DFT results

monoclinic lithium sodium bismuth selenide (LiNaBi₂Se₄) [P2/m]
functional: r²SCAN
⟨d⟩ from the Na site to its 6 NNs: 2.962 Å